First-principles data

Calculations on the reaction HfCp(NMe2)3 → C11H22HfN3* + H* (by C-H scission; HfCp(NMe2)3 = (cyclopentadienyl)tris(dimethylamido)hafnium) at a full inhibitor layer of isopropanol (bound by iPrOH → C3H7O* + ½ H2; 4.0 per nm²) on clean W(110) (10 Pa gas pressure, 1.48 nm² cell) with transition-state theory on r²SCAN+rVV10 (remark: not checked against measurements; assumes that the H is carried off; the top may be a constrained point on the way into the layer; with estimated vibrations) yield a log10 of the net rate per site in s⁻¹ at 150 °C, ignoring competing reactions of -17.4, a log10 of the net rate per site in s⁻¹ at 250 °C, ignoring competing reactions of -15.4 and a log10 of the net rate per site in s⁻¹ at 350 °C, ignoring competing reactions of -14.1.

With transition-state theory on HSE06-D3(BJ)//r²SCAN+rVV10, we obtain for the reaction aniline → NHPh* + H* (by N-H scission) on aminated (001) facet of monoclinic HfO2 with bridge sites occupied by NH2 at 3.8 groups/nm² and OH at 3.8 groups/nm² (10 Pa gas pressure, 1.06 nm² cell) (remark: r2SCAN+rVV10 missed its lab check on sticking probabilities; the product can fall back, so it assumes a further step that takes 1 s; the slab has a lower form; with estimated vibrations) a log10 of the net rate per site in s⁻¹ at 150 °C, ignoring competing reactions of -7.3, a log10 of the net rate per site in s⁻¹ at 250 °C, ignoring competing reactions of -8.5, a log10 of the net rate per site in s⁻¹ at 350 °C, ignoring competing reactions of -9.4 and a log10 of the net rate per site in s⁻¹ at 450 °C, ignoring competing reactions of -10.0.

With transition-state theory on rev-vdW-DF2//r²SCAN+rVV10, we obtain for the reaction [C2H3O2]* + HfCp2Me2 → Me* + [C2H3O2]Hf(C5H5)2Me (HfCp2Me2 = bis(cyclopentadienyl)dimethylhafnium) at a full inhibitor layer of acetic acid (bound by AcOH + OH* → C2H3O2* + H2O; 3.4 per nm²) on amorphous SiO2 surface bearing 4.1 OH groups per nm² (10 Pa gas pressure, 1.45 nm² cell) (remark: not checked against measurements; a higher saddle may lie on the way; an unconfirmed saddle; one patch of a glass that a learned potential made; the separated products may be too high; the slab has a lower form; with estimated vibrations) a log10 of the net rate per site in s⁻¹ at 150 °C, ignoring competing reactions of -7.2, a log10 of the net rate per site in s⁻¹ at 250 °C, ignoring competing reactions of -6.2 and a log10 of the net rate per site in s⁻¹ at 350 °C, ignoring competing reactions of -5.5.

Calculations on the reaction Ru(dmbd)(CO)3 → RuC9H10O3(NH2)* (in which the surface's Si-N bond parts, with what it took from the surface in brackets; Ru(dmbd)(CO)3 = tricarbonyl(2,3-dimethylbutadiene)ruthenium) at a full inhibitor layer of butanal (bound by butanal → C4H8O*; 0.9 per nm²) on a-Si3N4 with an areal density of 4.3 per nm² for NH2 and 4.3 per nm² for NH (10 Pa gas pressure, 1.16 nm² cell) with transition-state theory on HSE06-D3(BJ)//r²SCAN+rVV10 (remark: not checked against measurements; its edge-sharing tetrahedra may be unusually reactive; one patch of a glass that a learned potential made; the product can fall back, so it assumes a further step that takes 1 s; the slab has a lower form; with estimated vibrations) yield a log10 of the net rate per site in s⁻¹ at 150 °C, ignoring competing reactions of -16.4, a log10 of the net rate per site in s⁻¹ at 250 °C, ignoring competing reactions of -16.4 and a log10 of the net rate per site in s⁻¹ at 350 °C, ignoring competing reactions of -16.3.

With transition-state theory on rev-vdW-DF2//r²SCAN+rVV10, we obtain for the reaction Hf(NMe2)4 → C8H23HfN4* + H* (by C-H scission; Hf(NMe2)4 = tetrakis(dimethylamido)hafnium) at a full inhibitor layer of 3-hexyne (bound by hexyne → C6H9* + ½ H2; 2.7 per nm²), less one molecule per cell, on clean Cu(111) (10 Pa gas pressure, 1.48 nm² cell) (remark: not checked against measurements; an unconfirmed saddle; assumes that the H is carried off; the inhibitors move aside, over an unknown barrier; with estimated vibrations) a log10 of the net rate per site in s⁻¹ at 150 °C, ignoring competing reactions of -9.9, a log10 of the net rate per site in s⁻¹ at 250 °C, ignoring competing reactions of -9.1 and a log10 of the net rate per site in s⁻¹ at 350 °C, ignoring competing reactions of -8.4.

Calculations on the reaction O-H* + Mo(MeCp)(CO)2(NO) → O-Mo(CO)2(NO)* + MeCpH (Mo(MeCp)(CO)2(NO) = dicarbonyl(methylcyclopentadienyl)(nitrosyl)molybdenum) at a full inhibitor layer of acetic acid (bound by AcOH + OH* → C2H3O2* + H2O; 5.4 per nm²), less one molecule per cell, on amorphous Al2O3 surface bearing 7.2 OH groups per nm² (10 Pa gas pressure, 1.11 nm² cell) with transition-state theory on rev-vdW-DF2//r²SCAN+rVV10 (remark: not checked against measurements; a higher saddle may lie on the way; an unconfirmed saddle; one patch of a glass that a learned potential made; the reference layer relaxed to a lower form; the slab has a lower form; with estimated vibrations) yield a log10 of the net rate per site in s⁻¹ at 150 °C, ignoring competing reactions of -27.7, a log10 of the net rate per site in s⁻¹ at 250 °C, ignoring competing reactions of -22.8 and a log10 of the net rate per site in s⁻¹ at 350 °C, ignoring competing reactions of -19.5.

Calculations on the reaction Ru(PhEt)(Et-chd) → Ru(PhEt)* + Et-chd* (Ru(PhEt)(Et-chd) = (1-ethyl-1,4-cyclohexadiene)(ethylbenzene)ruthenium) at a full inhibitor layer of acetylacetone (enol) (bound by Hacac → C5H7O2* + ½ H2; 2.5 per nm²) on clean Ru(0001) (10 Pa gas pressure, 1.57 nm² cell) with transition-state theory on optB88-vdW//r²SCAN+rVV10 (remark: not checked against measurements; from a constrained structure, not a true saddle; the final products' energy is unknown; the inhibitors move aside, over an unknown barrier; with estimated vibrations) yield a log10 of the net rate per site in s⁻¹ at 150 °C, ignoring competing reactions of -34.3, a log10 of the net rate per site in s⁻¹ at 250 °C, ignoring competing reactions of -27.8 and a log10 of the net rate per site in s⁻¹ at 350 °C, ignoring competing reactions of -23.3.

Calculations on the reaction Mo(cht)(CO)3 → C10H7MoO3* + H* (by C-H scission, on the surface's metal atoms; Mo(cht)(CO)3 = tricarbonyl(cycloheptatriene)molybdenum) at a full inhibitor layer of butylphosphonic acid (bound by BuPO3H2 → PC4H10O3* + ½ H2; 5.6 per nm²) on bare TiN(100) slab (10 Pa gas pressure, 1.78 nm² cell) with transition-state theory on r²SCAN+rVV10 (remark: not checked against measurements; a surface atom is drawn up, over an unknown barrier; from a constrained structure, not a true saddle; its electronic state is in doubt; the final products' energy is unknown; with estimated vibrations) yield a log10 of the net rate per site in s⁻¹ at 150 °C, ignoring competing reactions of -113.9, a log10 of the net rate per site in s⁻¹ at 250 °C, ignoring competing reactions of -92.8 and a log10 of the net rate per site in s⁻¹ at 350 °C, ignoring competing reactions of -78.4.

Calculations on the reaction MoCl5 → MoCl4* + Cl* at a full inhibitor layer of trichloro(propyl)silane (bound by Si(nPr)Cl3 → SiC3H7* + 3 Cl*; 2.0 per nm²), less one molecule per cell, on clean Mo(110) (10 Pa gas pressure, 1.54 nm² cell) with transition-state theory on rev-vdW-DF2//r²SCAN+rVV10 (remark: not checked against measurements; an unconfirmed saddle; its electronic state is in doubt; the inhibitors move aside, over an unknown barrier; the product can fall back, so it assumes a further step that takes 1 s; the reference layer relaxed to a lower form; with estimated vibrations) yield a log10 of the net rate per site in s⁻¹ at 250 °C, ignoring competing reactions of 2.9, a log10 of the net rate per site in s⁻¹ at 400 °C, ignoring competing reactions of 2.2 and a log10 of the net rate per site in s⁻¹ at 550 °C, ignoring competing reactions of 1.8.

With transition-state theory on rev-vdW-DF2//r²SCAN+rVV10, we obtain for the reaction SiMe3(NMe2) → C5H14NSi* + H* (by C-H scission; SiMe3(NMe2) = (dimethylamino)trimethylsilane) on pristine C54-TiSi2(001) (10 Pa gas pressure, 1.57 nm² cell) (remark: this method missed its lab check on sticking probabilities; assumes that the H is carried off; includes a rearrangement of the surface; other bonds change too; the slab has a lower form) a log10 of the net rate per site in s⁻¹ at 150 °C, ignoring competing reactions of 1.1, a log10 of the net rate per site in s⁻¹ at 250 °C, ignoring competing reactions of 0.4, a log10 of the net rate per site in s⁻¹ at 350 °C, ignoring competing reactions of -0.1 and a log10 of the net rate per site in s⁻¹ at 450 °C, ignoring competing reactions of -0.4.